WC gives IrTi (space group Pmma) a density of states within about 0.4 eV of the Fermi level of 0.817 states/eV per atom.